DFT results

Calculations on B on a Si site at the Σ5 (310)[001] symmetric tilt grain boundary of CaF2-type NiSi2 (solute on the Si site 1.0 Å away from the interface plane, boundary area of 0.92 nm² per solute atom) with DFT-r2SCAN (remark: not checked against measurements) yield a segregation energy from a substitutional site in bulk NiSi2 (negative if bound) of -0.35 eV.